Simulation summary

1. α-quartz SiO2(0001) with 9.7 geminal silanols per nm², C atom (in C4H12N, which has no bond to the surface; bonded to 3 H and C; one of 2 alike) of reacted HNEt2 (turned into C4H12N (with H from the slab, with no bond to the surface)), coverage 0.70 per nm²: r2SCAN on r2SCAN+rVV10 geometries (remark: other products may be lower) Bader charge of C (ground state) 0.00 e, Bader charge of C (with the core hole, counting its charge) -1.13 e, adsorbate's gain of Bader electrons with the core hole (which overstates the charge transfer) 0.07